Computed values

| Compound | Space group | Case | Method | Result |
|---|---|---|---|---|
| Cs1 Hg1 Li1 Se2 | I-4m2, tetragonal | - | PET-OMAD-S (machine-learned potential) | elastic constant C44 12.45 GPa; Poisson's ratio (Hill average) 0.259; longitudinal speed of sound in a polycrystal 2.616 km/s; transverse speed of sound in a polycrystal 1.492 km/s; elastic Debye temperature 163.9 K |
| O8 Pb2 Te1 U1(001) | P21/c, monoclinic | thickness t = 7.9 Å | HSE | electron affinity 3.04 eV |
| BaInP | Pnma | (100) surface, 3.8 Å film | PET-OMat-S (machine-learned potential) | surface energy 0.46 J/m2 |
| Mo5 Sb4 | I4/m, tetragonal | Sn incorporated on the Sb sublattice (Sn_Sb), on 1 of 12 sublattice sites | GGA-PBEsol | density of states within about 0.4 eV of the Fermi level 0.621 states/eV per atom |